Simulation summary

Formula  Method  Remark  Electron barrier [eV]  Hole barrier [eV]
Os(10-10)/ML MoTe2  r2SCAN+rVV10 with HSE06 band edges  this method failed a lab check: a barrier's change between two contacts, against spectra  0.771  0.605